Calculated properties

Task: estimate the HISS result for an O vacancy near the interface of amorphous SiO2 on monolayer MoS2 (1.8 Å into the amorphous SiO2 from interface 1, at a site bonded to 2 Si) (remark: one site in one model; a metastable level in HSE06; includes a wider rearrangement of the stack; not converged with the cell's size; the same calculation in HSE06 missed its lab check).
Answer: E(+2/+1) − E_v, 1L-MoS₂ 1.18 eV

Task: estimate the r2SCAN+rVV10 result for an O vacancy near the interface of amorphous HfO₂ on monolayer MoS₂ (4.2 Å into the amorphous HfO2 from interface 1, at a site bonded to 3 Hf) (remark: one site in one model; one charge is only metastable; the same calculation in HSE06 missed its lab check).
Answer: E(+1/0) − E_v, 1L-MoS₂ 2.34 eV